DFT results

Crystal & Symmetry & Functional & Average DOS within approximately ±0.4 eV of the Fermi level [states/eV per atom] & Spin polarization near the Fermi level [%] & Highest spin moment of any atom [μB] \\
\hline
Zr3RuW2Si3 & Amm2 & PBE & 0.589 & 0.11 & 0.128 \\